Q: What does r2SCAN+rVV10 give for a surface O atom (bonded to 5 Al; 2.2 Å below the adsorbate-free surface's top heavy atom; one of 2 alike) beside intact adsorbed AlEt3 on bare α-Al2O3(0001) (coverage 0.73 per nm²) (remark: at best metastable, as a reacted form is lower)?
A: The shortest O–Al bond length is 1.86 Å and the maximum O–Al bond length is 2.18 Å.